Simulation summary

Hf4GaP (I422, #97) was studied in PBEsol, where its product of resistivity and electron mean free path in the ab plane equals 26.16 10⁻¹⁶ Ω m², its out-of-plane (c-axis) ρλ product equals 12.12 10⁻¹⁶ Ω m², its isotropic Poisson ratio (VRH) equals 0.220, its speed of sound (longitudinal, polycrystalline) equals 4.730 km s⁻¹, its transverse wave speed cT in a polycrystalline solid equals 2.834 km s⁻¹ and its elastic-constant Debye temperature TD equals 355.4 K.

Within r²SCAN, Na2LiTlI4 (Cmmm, #65) is found to have a highest Γ-point phonon frequency of the simulation cell of 188.2 cm-1.

Within PBEsol+SOC, Ta4CuGa (I422) is found to have a calculated band gap Eg of 0.00 eV.

LiRhS2 (P-3m1) was studied in HSE06, where its calculated band gap Eg equals 1.96 eV.